Computed values

| formula | case | theory | remark | result |
|---|---|---|---|---|
| bare NiSi (010) substrate (Pnma axes, b < a, c) | C atom (bonded to H and 2 C, and to Ni of the surface) of intact adsorbed CpH, 0.89 nm⁻² coverage | r2SCAN+rVV10 | the thin slab distorts; the surface is metastable, as it has a lower form | bond distance R(C–H) 1.08 Å; smallest bond length d(C–C) 1.36 Å; maximum C–C bond length 1.52 Å; C–Ni(surf) bond length 2.31 Å; vertical offset Δz from the highest non-H atom of the pre-adsorption surface 2.2 Å |
| gaseous NbF5(NCMe)⁻ | doublet, in loosely held pieces, anion of: (acetonitrile)pentafluoroniobium | ωB97X-D3(BJ) | - | Nb-F distance (min.) 1.886 Å; d(Nb–N) 6.397 Å |